First-principles data

When Li on Al's site in Ga3AlP4 [P-43m] (an ordered alloy) is calculated with DD-RSH-CAM, the nearest-neighbour Li–P distance, charge state -2 is 2.34 Å and the distance of the Li atom from the lattice site, charge -2 is 0.01 Å.